single-layer MoS2 nanosheet, one impact of a neutral 25 eV Ar atom, incident along the normal, aimed at a point 0.1 Å from the highest Mo atom, on a line that passes 1.77 Å from S at the top and 1.80 Å from S at the top, slab at 0 K, depths below the host's highest atom, negative above it by r2SCAN molecular dynamics (remark: one trajectory, not a mean) => rise in potential energy 164.4 fs into the simulation 10.83 eV, rise in potential energy 374.3 fs into the simulation 12.62 eV
Si(100)-(2×1), with one H on each dimer atom, then modified (H replaced by Cl: 5.1 per nm²), recoil ejection of Cl from the surface, kick along the outward normal to the Cl atom, which has 1 Cl-Si bond to the surface and is outermost, 1.18 nm² cell at 0 K, one trajectory after a recoil of 5.07 eV by r2SCAN molecular dynamics => rise in potential energy 10.16 fs into the simulation 0.94 eV, rise in potential energy 22.5 fs into the simulation 2.13 eV, rise in potential energy 37.9 fs into the simulation 3.16 eV, rise in potential energy 55.5 fs into the simulation 3.87 eV, rise in potential energy 81.9 fs into the simulation 4.20 eV
bare TiN(100), recoil ejection of N from the surface, kick 50° from the outward normal at a random open azimuth to the N atom, which has 5 N-Ti bonds to the surface and is outermost, 0.71 nm² cell at 0 K, one trajectory after a recoil of 12.61 eV by r2SCAN molecular dynamics => rise in potential energy 6.34 fs into the simulation 2.23 eV, rise in potential energy 12.65 fs into the simulation 3.76 eV, rise in potential energy 18.67 fs into the simulation 5.05 eV, rise in potential energy 26.6 fs into the simulation 7.02 eV, rise in potential energy 37.5 fs into the simulation 8.37 eV, rise in potential energy 51.65 fs into the simulation 8.70 eV
bare Pt(111), one impact of a neutral 14.3 eV Xe atom, incident at 45° from the normal, on a line that passes 0.94 Å from Pt at the top and 1.90 Å from Pt at the top, slab at 0 K, depths below the host's highest atom, negative above it by r2SCAN molecular dynamics (remark: one trajectory, not a mean) => rise in potential energy 90.4 fs into the simulation 3.92 eV, rise in potential energy 101.5 fs into the simulation 5.11 eV, rise in potential energy 130.6 fs into the simulation 3.53 eV, rise in potential energy 170.1 fs into the simulation 3.10 eV, rise in potential energy 228.3 fs into the simulation 3.52 eV, rise in potential energy 267.2 fs into the simulation 3.13 eV